Calculated properties

formula & space group & theory & density [g/cm³] & cohesive energy [eV/atom] \\
\hline
TlFeBr3 & Amm2 & DFT-PBE & 5.46 & 2.82 \\